DFT results

DFT-r2SCAN run on zirconium trialuminide (space group I4/mmm), D0₂₃ structure, (001)[010] shear, all other stresses relaxed finished: small-strain shear modulus = 93 GPa